First-principles data

## antiparallel bilayer of ZrSe2 with its upper layer shifted 1/6 of the cell's long diagonal from AbC CbA stacking, sites lettered from the bottom, anions in capitals, AbC AcB is at 1/3
r²SCAN+rVV10 results
remark: not checked against measurements
total energy relative to the AbC AcB stacking: 41.48 meV per unit cell
interlayer distance between facing atomic planes: 3.459 Å
electrostatic potential step Δφ across the slab (vacuum above minus below): 14.6 mV

## an antiparallel bilayer of SnS2 midway between AbC AcB and AbC BaC stacking, at -2% biaxial strain, sites lettered from the bottom, anions in capitals
HSE06-D3(BJ) on r²SCAN+rVV10 geometries results
remark: not checked against measurements; sensitive to the layer spacing, which this method didn't relax
total energy relative to the AbC AcB stacking: 21.47 meV per unit cell